VSn$_3$S$_8$ (R-3m), neutral S$_\text{Sn}$ defect, 24-atom cell, from the pure elements / r2SCAN meta-GGA (remark: doubtful: the reference from which the result counts may be unsound) / defect formation enthalpy ΔH$_f$: 2.4 eV
A15 triniobium aluminide, Lu$_\text{Nb}$ defect, 8.33% Lu / DFT (PBEsol) / density of states within about 0.4 eV of the Fermi energy: 1.174 states/eV per atom